{"formula": "At2Br", "case": "I substituting for Br in a sheet, 1 in 12", "xc": "DFT (PBEsol)", "remark": "doubtful", "electron affinity χ [eV]": 4.70}
{"formula": "TiRb₂Br₄I₂", "sg": "C2/m, monoclinic", "case": "(010) facet, 3.7 Å thick", "xc": "AM05", "electron affinity χ [eV]": 4.32}
{"formula": "Sc2S3", "sg": "Fddd", "case": "(001) surface, 10.9 Å film", "xc": "HSE06 hybrid DFT", "electron affinity χ [eV]": 3.71}
{"formula": "ZnSe (zinc selenide)", "sg": "R3m, rhombohedral", "case": "(112̄0) facet, 8.0 Å thick", "expt.": "ZnSe (F-43m): electron affinity 3.9 eV", "xc": "HSE06 hybrid DFT", "electron affinity χ [eV]": 3.38}
{"formula": "NbSe2Cl2", "sg": "P-1", "case": "sheet, 1 layer", "xc": "rVV10", "electron affinity χ [eV]": 4.35}
{"formula": "TlBaSb", "sg": "P6₃mc, hexagonal", "case": "(101̄0) facet, 12.6 Å thick", "xc": "HISS+SOC", "electron affinity χ [eV]": 2.85}
{"formula": "TlHgCl", "sg": "P4/nmm, tetragonal", "case": "(100) facet, 10.9 Å thick", "xc": "r2SCAN+SOC", "electron affinity χ [eV]": 3.97}
{"formula": "CuRbO₂", "sg": "C2/c, monoclinic", "case": "(100) facet, 15.9 Å thick", "xc": "HSEsol", "electron affinity χ [eV]": 4.01}
{"formula": "As2Se3", "sg": "P-3m1", "case": "sheet, 3 layers", "xc": "HSE06+D3", "electron affinity χ [eV]": 4.47}
{"formula": "GaCaLiF₆", "sg": "P312, trigonal", "case": "(112̄0) facet, 5.1 Å thick", "xc": "r2SCAN meta-GGA", "electron affinity χ [eV]": 2.58}
{"formula": "ScOBr (scandium oxybromide)", "case": "free-standing 2D crystal", "xc": "HSE06 hybrid DFT", "electron affinity χ [eV]": 3.24}
{"formula": "K3BAs2", "sg": "C2/c", "case": "(110) surface, 6.3 Å film", "xc": "DFT (PBEsol)", "electron affinity χ [eV]": 1.71}
{"formula": "Ga2SeS", "sg": "R3m", "case": "sheet, 2 layers", "xc": "r2SCAN meta-GGA", "remark": "doubtful", "electron affinity χ [eV]": 3.56}
{"formula": "ordered ScSbSe₁.₅Te₁.₅", "case": "free-standing 2D crystal", "xc": "HSE06 hybrid DFT", "remark": "doubtful", "electron affinity χ [eV]": 4.08}
{"formula": "ZnSrBaP₂", "sg": "Cmc2₁, orthorhombic", "case": "(100) facet, 8.5 Å thick", "xc": "DFT-LDA", "electron affinity χ [eV]": 2.17}
{"formula": "ordered ZnS₀.₄Se₀.₂Te₀.₄", "sg": "Cm, monoclinic", "case": "(010) facet, 4.0 Å thick", "xc": "DFT (PBEsol)", "electron affinity χ [eV]": 3.11}